Computed values

Cu$_{3}$Se$_{2}$/silicon (111) interface by r2SCAN meta-GGA -> γ$_{int}$ 0.27 J/m^2
F-43m cadmium sulfide (110)/P4$_{2}$/mnm titanium dioxide (110) heterointerface by r2SCAN+rVV10 with HSE06 band edges -> E$_{v}$(CdS) - E$_{v}$(TiO$_{2}$) 1.96 eV, E$_{c}$(CdS) - E$_{c}$(TiO$_{2}$) 0.69 eV
a-HfO$_{2}$ with a Sc$_{3}$Pb metal gate by r2SCAN meta-GGA (remark: a learned potential made the glass) -> vacuum work function of the separated metal slab 3.091 eV, unrelaxed W$_{sep}$ 3.676 J/m^2
P-3m1 platinum diselenide (0001) on C2/c yttrium orthosilicate (20-1) by r2SCAN+rVV10 (remark: this method failed a lab check: work of separation) -> work of interfacial separation 0.48 J/m^2